Calculated properties

Crystal; Space group; Case; Functional; Result
VSnS2Se2; -; two-dimensional structure, same cell size and shape as TaSnS2Se2; DFT (PBE); "average distance from each atom to its closest neighbor 2.511 Å; thickness excluding van der Waals radii 3.128 Å; mean V-site bond distance (CN = 6) 2.470 Å"
CdHgZn2Te4; Cm; +3% uniaxial strain along [010], other dimensions held; DFT (PBE); "average distance from each atom to its closest neighbor 2.752 Å; minimum distance from Cd to its nearest neighbors 2.865 Å; maximum first-shell Cd–neighbour separation r_max 2.877 Å"
trigonal CaMg2Sb2; P-3m1; under uniaxial strain of +2.4% in the [1-100] direction, other dimensions fixed; DFT (PBE); "average distance from each atom to its closest neighbor 2.970 Å; minimum distance from Sb to its nearest neighbors 2.889 Å; maximum first-shell Sb–neighbour separation r_max 3.338 Å"
ZrSn2S6; -; sheet; DFT-LDA; "average distance from each atom to its closest neighbor 2.534 Å; thickness excluding van der Waals radii 2.960 Å; unit-cell parameter a 3.603 Å; b 18.86 Å; mean S-site bond distance (CN = 3) 2.548 Å"
monoclinic HfGeTi2O8; P2; same cell size and shape as HfZrTi2O8; DFT (PBEsol); "average distance from each atom to its closest neighbor 1.968 Å; mean Ge-site bond distance (CN = 6) 1.962 Å"
Ge2SSe; -; two-dimensional structure, biaxially strained in plane by +1%; DFT (PBE); "average distance from each atom to its closest neighbor 2.471 Å; thickness excluding van der Waals radii 2.624 Å; minimum distance from Se to its nearest neighbors 2.547 Å; maximum first-shell Se–neighbour separation r_max 2.634 Å"
rhombohedral Sn4CdS3Te2; R3m; same cell size and shape as Sn4GeS3Te2; DFT (PBE); "average distance from each atom to its closest neighbor 2.914 Å; mean Cd-site bond distance (CN = 6) 2.858 Å"
tetragonal FeS (iron monosulfide); P4/nmm; biaxially strained by +1.6% in the (001) plane, cell otherwise fixed; PBE+D3(BJ); "average distance from each atom to its closest neighbor 2.177 Å; minimum distance from S to its nearest neighbors 2.177 Å; maximum first-shell S–neighbour separation r_max 2.177 Å"
Zr3SSe2Te3; -; two-dimensional structure; rev-vdW-DF2; "average distance from each atom to its closest neighbor 2.734 Å; thickness excluding van der Waals radii 16.30 Å; unit-cell parameter a 3.833 Å; mean Zr-site bond distance (CN = 6) 2.781 Å"
monoclinic In3SbSeTe5; Cm; same cell size and shape as Bi3SbSeTe5; DFT (PBEsol); "average distance from each atom to its closest neighbor 2.861 Å; mean In-site bond distance (CN = 6) 3.047 Å"
tetragonal La4Pt3O10; I4/mmm; same cell size and shape as La4Ni3O10; DFT (PBEsol); "average distance from each atom to its closest neighbor 2.061 Å; mean Pt-site bond distance (CN = 6) 1.965 Å"
orthorhombic HfTi3O8; C222; under uniaxial strain of +2.25% in the [100] direction, other dimensions fixed; DFT (PBEsol); "average distance from each atom to its closest neighbor 1.958 Å; minimum distance from Ti to its nearest neighbors 1.932 Å; maximum first-shell Ti–neighbour separation r_max 2.047 Å"